DFT results

Compound  Symmetry  Case  Method  Remark  Result
monoclinic GaAl4B3N8  Cm  neutral vacant N site (site 5 of 8), 48-atom cell  r2SCAN  -  mean outward relaxation of the nearest neighbours around the defect -0.050 Å; largest host-atom relaxation distance 0.140 Å
(010) monoclinic ZnBi2O4 surface  C2/m  6.8 Å film  BEEF-vdW  -  ionization energy 5.78 eV
monoclinic Al2NP  Cm  -  r2SCAN+D4  -  hole conductivity effective mass (directional harmonic mean) 0.473 m_0
monoclinic ZrV6Mn2  C2/m  -  HSE06  doubtful: it includes the strain energy of another functional's geometry  formation energy 0.29 eV per atom
tetragonal BaAgTeF  P4/nmm  -  DD-RSH-CAM  -  computed largest gap near EF 2.998 eV; computed energy separation between the highest filled and lowest empty states 2.998 eV
Ti4CrN5  I4/mmm  (001) surface, 10.4 Å film  PBEsol  not the ground state  N(E) within ~0.2 eV of EF 0.475 states/eV per atom; spin polarization near the Fermi level 8.45 %; largest single-site spin moment (m_max) 1.933 μB
Sr2LaF8  Immm  (001) surface, 18.2 Å film  r2SCAN  -  N(E) within ~0.2 eV of EF 0.662 states/eV per atom
(110) tetragonal Ba4MgIn surface  P4/mmm  12.0 Å film  PET-MAD-S 1.6 (machine-learned potential)  -  surface energy per unit area 0.37 J m-2
Ta3Sn  Pm-3n  Cd substituting for Ta, 1 in 24  r2SCAN  -  N(E) within ~0.4 eV of EF 0.740 states/eV per atom
(100) stannite Cu2HgGeS4 surface  I-42m  5.5 Å film  r2SCAN  -  electron affinity (EA) 4.76 eV
(010) monoclinic InSn3Bi surface  P21/m  8.0 Å film  MS-PBEl  doubtful: the cells may differ in a second way, such as a distortion that only some of them made, so their differences needn't come from the stated change  N(E) within ~0.2 eV of EF 0.373 states/eV per atom
orthorhombic Hf4Nb2TiC7  Imm2  neutral vacant C site (site 6 of 7), 28-atom cell  PBEsol  -  N(E) within ~0.4 eV of EF 0.243 states/eV per atom
monoclinic Cd2SnBr6  C2/m  freestanding sheet, 1 layer  HISS+SOC  -  computed lowest direct band-gap energy E_dir 4.116 eV
trigonal Pt2NiCuAl6  P3m1  -  PBEsol  -  lowest optical phonon frequency at Γ (imaginary shown as negative) 71.65 cm⁻¹
(110) monoclinic Ba3Pd2Ge4 surface  C2/m  7.9 Å film  PBEsol  -  N(E) within ~0.2 eV of EF 0.674 states/eV per atom
(11-20) rhombohedral LiCrSe2 surface  R-3m  11.0 Å film  HISS  doubtful: it includes the strain energy of another functional's geometry  surface energy per unit area 0.88 J m-2
rhombohedral PdSnSe2  R-3m  -  HSE06  -  computed band gap 0.00 eV
MnSe  Pmm2  Cr substituting for Mn (7-fold site), 1 in 12  r2SCAN  -  cell parameter a 3.766 Å; lattice parameter b 11.58 Å; cell length c 6.468 Å; average of the 7 shortest interatomic distances from the doping site 2.780 Å; lattice volume change on a per-atom basis -1.207 %
beta-LiPb  -  In on the Pb site, 1 in 16  HSE06  -  substitution energy 0.05 eV
Zr5MoRh4  P4/mmm  -  PBEsol  -  N(E) within ~0.2 eV of EF 0.797 states/eV per atom
tetragonal Ba2PdAg3Sb4  P-4m2  neutral vacant Ba site, 30-atom cell, from the pure elements  PBEsol  -  ΔEf 3.88 eV
CdZnO2  R3m  N substituting for O (next to 3 Cd and 1 Zn), 1 in 16  HSE06  doubtful: the run may have ended in a false, metastable or unconverged electronic or spin state  substitution energy 5.12 eV
(10-10) hexagonal ScNb2B6 surface  P6/mmm  13.9 Å film  r2SCAN  -  average distance from each atom to its closest neighbor 2.000 Å; distance between the top and bottom atomic planes of the slab 12.39 Å; minimum interatomic distance 1.769 Å
AgInS2  Pmn21  As substituting for S (next to 1 Ag and 3 In), 1 in 16  LDA  doubtful: it includes the strain energy of another functional's geometry  substitution energy 0.81 eV